Simulation summary

1. an O vacancy with added 2 H near the interface of amorphous Al2O3 on bixbyite In2O3(001), 0.0 Å into the bixbyite In2O3 from interface 1: DFT (r2SCAN) (remark: one site in one model; a metastable level in HSE06; the passivant doesn't stay bonded at the defect; a nearby site is lower; a lower state of another sort isn't counted; its depth differs with its charge; the same calculation in HSE06 missed its lab check) ε(+4/+3) relative to the valence band maximum of bixbyite In2O3 1.48 eV